Σ83 (735)[11-2] symmetric tilt grain boundary in diamond-cubic Si / r2SCAN meta-GGA / largest interstitial site radius, taken to the nearest atomic centre rather than the atom's surface: 2.79 Å
(31-42) twin interface in Re (hcp) / r2SCAN meta-GGA (remark: may depend on the cell's size) / largest interstitial site radius, taken to the nearest atomic centre rather than the atom's surface: 2.23 Å
Σ5 (430)/(100)[001] asymmetric tilt grain boundary in bcc Nb / r2SCAN meta-GGA (remark: may depend on the cell's size) / largest interstitial site radius, taken to the nearest atomic centre rather than the atom's surface: 2.21 Å
Σ3 (55-1)/(117)[1-10] asymmetric tilt grain boundary in CsCl-type RhAl / r2SCAN meta-GGA / largest interstitial site radius, taken to the nearest atomic centre rather than the atom's surface: 2.09 Å
MoSi₂ (C11b), (111)[1-10] symmetric tilt grain boundary / r2SCAN meta-GGA / largest interstitial site radius, taken to the nearest atomic centre rather than the atom's surface: 2.23 Å
the (11-23)[1-100] symmetric tilt grain boundary in hcp Ru / r2SCAN meta-GGA / largest interstitial site radius, taken to the nearest atomic centre rather than the atom's surface: 2.09 Å
Σ33 (225) symmetric [1-10] tilt grain boundary in fcc rhodium / r2SCAN meta-GGA (remark: a lower structure may exist) / largest interstitial site radius, taken to the nearest atomic centre rather than the atom's surface: 2.12 Å
WSi₂ (C11b), (332)[1-10] symmetric tilt grain boundary / r2SCAN meta-GGA / largest interstitial site radius, taken to the nearest atomic centre rather than the atom's surface: 2.15 Å
Σ9 (114)[1-10] symmetric tilt grain boundary in rock-salt TiC / r2SCAN meta-GGA / largest interstitial site radius, taken to the nearest atomic centre rather than the atom's surface: 2.07 Å
the Σ3 (22-1)/(001)[1-10] asymmetric tilt grain boundary in bcc W / r2SCAN meta-GGA / largest interstitial site radius, taken to the nearest atomic centre rather than the atom's surface: 2.15 Å
Σ59 (553)[1-10] symmetric tilt grain boundary in rock-salt TaC / r2SCAN meta-GGA / largest interstitial site radius, taken to the nearest atomic centre rather than the atom's surface: 2.14 Å
Σ43 (761)[-111] symmetric tilt grain boundary in bcc Ta / r2SCAN meta-GGA (remark: may depend on the cell's size) / largest interstitial site radius, taken to the nearest atomic centre rather than the atom's surface: 1.99 Å
Σ3 (112)[1-10] symmetric tilt grain boundary in CsCl-type RuAl / r2SCAN meta-GGA / largest interstitial site radius, taken to the nearest atomic centre rather than the atom's surface: 1.87 Å
asymmetric Σ3 (55-4)/(-1-18) tilt boundary about [1-10] in face-centred cubic copper / r2SCAN meta-GGA / largest interstitial site radius, taken to the nearest atomic centre rather than the atom's surface: 1.92 Å
Σ31 (651)[-111] symmetric tilt grain boundary in fcc Al / r2SCAN meta-GGA / largest interstitial site radius, taken to the nearest atomic centre rather than the atom's surface: 2.13 Å
the Σ11 (332)[1-10] symmetric tilt grain boundary in diamond-cubic Ge / r2SCAN meta-GGA (remark: may depend on the cell's size) / largest interstitial site radius, taken to the nearest atomic centre rather than the atom's surface: 2.76 Å
rock-salt MgO Σ17 (223)[1-10] symmetric tilt grain boundary / r2SCAN meta-GGA / largest interstitial site radius, taken to the nearest atomic centre rather than the atom's surface: 2.05 Å
the Σ19 (116)[1-10] symmetric tilt grain boundary in rock-salt TiN / r2SCAN meta-GGA / largest interstitial site radius, taken to the nearest atomic centre rather than the atom's surface: 2.65 Å
Σ29 (520)[001] symmetric tilt grain boundary in CsCl-type NiAl / r2SCAN meta-GGA / largest interstitial site radius, taken to the nearest atomic centre rather than the atom's surface: 2.11 Å
Σ19 (32-50) twin boundary in WC-type WC / r2SCAN meta-GGA / largest interstitial site radius, taken to the nearest atomic centre rather than the atom's surface: 1.98 Å
Σ5 (310)[001] symmetric tilt grain boundary in rock-salt HfN / r2SCAN meta-GGA (remark: a lower structure may exist) / largest interstitial site radius, taken to the nearest atomic centre rather than the atom's surface: 2.25 Å